DFT results

- SrMg3La2 (space group P4/mmm, No. 123): MACE-MPA-0 (machine-learned potential) formation energy -0.09 eV/atom
- RaCd2P2 (space group I4/mmm, No. 139): DFT (r2SCAN) formation energy -0.63 eV/atom